Within RPBE, S substituting for W at the coincidence interface of tetragonal WSi2(110) with N-terminated TiN(111) (one solute atom per 0.71 nm², matched at 4:9 surface cells, rotated by 0.2°, TiN strained by 1.2% and 0.4%) (remark: the same calculation in r2SCAN missed its lab check; an idealized interface, with no sites tried inside the TiN; a lower, rearranged form isn't counted) is found to have a Rice-Wang change in the work of separation per solute atom (negative if embrittling) (solute on the WSi2 fracture surface) of -3.62 eV.
interstitial O at the coincidence interface of Pnma NiSi(010) with two sheets of graphene (1 solute atom/1.13 nm², supercell matching 4:21 surface cells, rotation θ = 12.6°, ε(graphene) = 2.4%, 1%) was studied in RPBE+D4 (remark: the same calculation in r2SCAN missed its lab check; an idealized interface, with no sites tried inside the graphene), where its Rice-Wang change in the work of separation per solute atom (negative if embrittling) (solute on the graphene fracture surface) equals 4.38 eV.